[PBE+D3(BJ)] Sb2SSeTe (R3m, rhombohedral), P-on-S substitution (P_S), -1.5% biaxial strain in the (0001) plane, 1/7 doping: substitution energy E_sub = 1.23 eV